Calculated properties

r2SCAN+rVV10 gives Hf(OtBu)4 adsorbed on amorphous Si3N4 with 4.3 NH2 and 4.3 NH per nm² (coverage 0.43 per nm², intact) (remark: one small patch, and a learned potential made the glass; the surface is metastable, as it has a lower form) a min. d(Hf–N), adsorbate Hf to surface N of 2.61 Å, a d_min(H···O) for N-H···O hydrogen bonds donated by the surface of 2.20 Å, a largest change in hafnium-oxygen bond length on adsorption of 0.066 Å and a largest change in carbon-oxygen bond length on adsorption of 0.019 Å.

r2SCAN+rVV10 predicts that HfCl₄ on GaN(101̄0) with full NH₂ coverage of the top Ga atoms and full H coverage of the top N atoms (one per atom) (coverage 1.01 per nm², intact) has a min. d(Hf–N), adsorbate Hf to surface N of 2.31 Å, a d_min(H···Cl) for N-H···Cl hydrogen bonds donated by the surface of 2.46 Å and a largest change in hafnium-chlorine bond length on adsorption of 0.147 Å.

rev-vdW-DF2 gives Hf(N(CH3)2)2(NH3) adsorbed on Hf/N-terminated HfN(100) (remark: the program warned about an electronic state) a minimum bond length from adsorbed-species hafnium to surface nitrogen of 2.12 Å, a shortest bond from adsorbate Hf to surface Hf of 3.11 Å, a minimum bond length from adsorbed-species nitrogen to surface hafnium of 2.34 Å, a max. Hf-N bond length (adsorbate) of 2.39 Å and a max. C-N bond length (adsorbate) of 1.47 Å.

rev-vdW-DF2 gives HfI₄ on NH-terminated TiN(111), with 1 ML NH in the next-layer N sites (coverage 1.08 per nm², intact) (remark: an idealized termination) a min. d(Hf–N), adsorbate Hf to surface N of 2.24 Å.

rev-vdW-DF2 predicts that Hf(NMe2)4 adsorbed on bare β-Mo2N(001) (coverage 0.69 per nm², intact) (remark: the surface is metastable, as it has a lower form) has a min. d(Hf–N), adsorbate Hf to surface N of 2.29 Å.

rev-vdW-DF2 gives HfCl₄ adsorbed at the bare (100) face of cubic TaN, distorted (coverage 0.65 per nm², intact) (remark: the thin slab distorts; the surface is metastable, as it has a lower form) a min. d(Hf–N), adsorbate Hf to surface N of 2.07 Å.